Computed values

We ran r²SCAN on CuAu3ZnGa (P21/m) and found that its Ga 4s electron count per atom (filled states) is 1.4, its Ga 4s-band center vs. EF (occupied states) is -6.74 eV, its Ga 4p electron count per atom (filled states) is 2.6 and its Ga 4p-band center vs. EF (occupied states) is -4.26 eV.